Simulation summary

Formula & System & Functional & Remark & Thermodynamic transition level (+2/+1) with respect to the valence band maximum of orthorhombic Hf$_{0.5}$Zr$_{0.5}$O$_2$ [eV] \\
\hline
O vacancy near the interface of orthorhombic Hf$_{0.5}$Zr$_{0.5}$O$_2$(100) on amorphous SiO$_2$ & 3.0 Å into the orthorhombic Hf0.5Zr0.5O2 from interface 1, at a site bonded to 2 Hf + 2 Zr & HISS & one site in one model; a nearby site is lower; a lower state of another sort isn't counted; the same calculation in HSE06 missed its lab check & 4.75 \\